(0001) face of bare cobalt, ordered monolayer of the alkyne C6H10 (R-C≡CH → RCC* + ½ H2, R = butyl), 5.44 × 10¹⁴ molecules/cm², 2 per cell by rev-vdW-DF2 (remark: not checked against measurements; uncertain by about 0.2 μB) => ΔM_spin of the FM slab upon adsorption -1.7 μB per molecule